{"formula": "monoclinic Be₂MgSe₃", "sg": "Cc", "xc": "GW (G₀W₀@HSE06)", "calculated band gap [eV]": 4.57}
{"formula": "monoclinic H₅IO₆", "sg": "P2₁/c", "xc": "r²SCAN+rVV10", "net magnetic moment [μB/atom]": 0.00}